Pt4Bi3Sb5 [#146] by SCAN (remark: doubtful: it includes the strain energy of another functional's geometry) -> enthalpy of mixing ΔH_mix from the Pa-3 end members PtBi2 and PtSb2 9.940 meV per atom